Simulation summary

[Stillinger-Weber (force field)] HgZn5Se2Te4 [No. 156]: lowest optical phonon at the zone centre (negative if imaginary) = 27.48 cm⁻¹